Computed values

## Hg2Zn2Se3Te (space group C2)
Stillinger-Weber (force field) results
modulus of rigidity (Hill average): 23.89 GPa
Young's modulus E in the Hill approximation: 63.20 GPa
ν (Hill average): 0.323
polycrystalline longitudinal sound velocity: 3.620 km/s
isotropic aggregate V_S: 1.853 km/s
elastic-constant Debye temperature T_D: 206.7 K